First-principles data

[rSCAN] Nb1 O8 Ti1 Zr2 [Pmmm]: magnetic moment = 0.04 μB per atom